{"formula": "Zn2Ni3O8", "sg": "C2/m", "xc": "r2SCAN+U", "specific heat at constant volume at 298 K [J g⁻¹ K⁻¹]": 0.523}